First-principles data

cubic Mo$_6$CoIr (Pm$\bar{3}$) by GAM (remark: doubtful: it includes the strain energy of another functional's geometry) => ΔE$_{mix}$ vs. Pm$\bar{3}$n Mo$_3$Ir and Pm$\bar{3}$n Mo$_3$Co -0.021 meV atom⁻¹